Computed values

| compound | case | method | remark | result |
|---|---|---|---|---|
| amorphous Al2O3 with 7.2×10¹⁴ OH/cm² | reaction [C4H12NSi]* + Ru(tmm)(CO)3 → [C4H12NSi]Ru(tmm)(CO)2* + CO (Ru(tmm)(CO)3 = tricarbonyl(trimethylenemethane)ruthenium) at a full inhibitor layer of bis(dimethylamino)dimethylsilane (bound by SiMe2(NMe2)2 + H* → SiC4H12N* + C2H7N; 1.8 per nm²), less one molecule per cell,, supercell area of 1.11 nm² | ωB97M-V//r2SCAN+rVV10 | not checked against measurements; an unconfirmed saddle; one patch of a glass that a learned potential made; the slab has a lower form | transition-state energy (relative to the separated reactants) 1.18 eV; activation barrier (from the adsorbed state) 2.05 eV |
| amorphous SiO2 with 4.1×10¹⁴ OH/cm² | reaction O-H* + Ru(acac)3 → O-Ru(acac)2* + Hacac (Ru(acac)3 = tris(acetylacetonato)ruthenium) at a full inhibitor layer of (dimethylamino)trimethylsilane (bound by SiMe3(NMe2) + H* → SiC3H9* + C2H7N; 2.8 per nm²), less one molecule per cell,, supercell area of 1.45 nm² | HSE06-D3(BJ)//r2SCAN+rVV10 | not checked against measurements; one patch of a glass that a learned potential made; the slab has a lower form; the top may be a constrained point on the way into the layer | transition-state energy (relative to the separated reactants) 1.07 eV |
| bare Ru(0001) | reaction Ru(EtCp)(NC4H4) → C11H12NRu* + H* (by C-H scission; Ru(EtCp)(NC4H4) = (ethylcyclopentadienyl)(pyrrolyl)ruthenium) at a full inhibitor layer of acetylacetone (enol) (bound by Hacac → C5H7O2* + ½ H2; 2.5 per nm²), 1.57 nm² cell | r2SCAN+rVV10 | not checked against measurements; a spectator ligand has slipped on or left its metal; an unconfirmed saddle; other bonds change too; the inhibitors move aside, over an unknown barrier; the top may be a constrained point on the way into the layer | transition-state energy (relative to the separated reactants) 1.23 eV; activation barrier (from the adsorbed state) 2.16 eV; shift of the transition-state energy by the inhibitor (inhibited less uninhibited surface, each at its best site) 4.68 eV |
| amorphous Si3N4 with 4.3 NH2 and 4.3 NH per nm² | reaction N-H* + HfCpCl3 → N-Hf(C5H5)Cl2* + HCl (HfCpCl3 = trichloro(cyclopentadienyl)hafnium) at a full inhibitor layer of acetic acid (bound by AcOH + NH2* → C2H3O2* + NH3; 4.3 per nm²), 1.16 nm² cell | rev-vdW-DF2//r2SCAN+rVV10 | not checked against measurements; its edge-sharing tetrahedra may be unusually reactive; one patch of a glass that a learned potential made; the slab has a lower form | transition-state energy (relative to the separated reactants) 1.00 eV; activation barrier (from the adsorbed state) 1.71 eV; shift of the transition-state energy by the inhibitor (inhibited less uninhibited surface, each at its best site) 1.49 eV; reaction energy (from the separated reactants to the separated products) 0.59 eV |
| amorphous HfO2 with 6.7×10¹⁴ OH/cm² | reaction [C4H9N]H* + Hf(NMe2)4 → [C4H9N]Hf(NMe2)3* + HNMe2 (Hf(NMe2)4 = tetrakis(dimethylamido)hafnium) at a full inhibitor layer of butylamine (bound by BuNH2 + OH* → C4H10N* + H2O; 4.2 per nm²), supercell area of 1.19 nm² | ωB97M-V//r2SCAN+rVV10 | not checked against measurements; one patch of a glass that a learned potential made | transition-state energy (relative to the separated reactants) 1.38 eV; activation barrier (from the adsorbed state) 2.22 eV; reaction energy (from the separated reactants to the adsorbed products) 0.20 eV; reaction energy (from the separated reactants to the separated products) 0.12 eV |
| clean tungsten (110) surface | reaction WCl5 → WCl4* + Cl* at a full inhibitor layer of aniline (bound by aniline → C6H6N* + ½ H2; 2.0 per nm²), less one molecule per cell,, supercell area of 1.48 nm² | rev-vdW-DF2//r2SCAN+rVV10 | not checked against measurements | transition-state energy (relative to the separated reactants) -5.85 eV; activation barrier (from the adsorbed state) 0.22 eV; reaction energy (from the separated reactants to the adsorbed products) -6.16 eV |